Simulation summary

* Li3Ti3VPt4In4 in R3m: r2SCAN+rVV10 shear modulus G 62 GPa, Young's modulus of elasticity 161 GPa
* CaGe5P6Se18 in P1: r2SCAN+rVV10 shear modulus G 15 GPa, Young's modulus of elasticity 36 GPa
* Y3CuO6 in P-1: r2SCAN+U shear modulus G 68 GPa, Young's modulus of elasticity 178 GPa
* PbCu2Ge2O7 in Cmcm: r2SCAN+U shear modulus G 34 GPa, Young's modulus of elasticity 85 GPa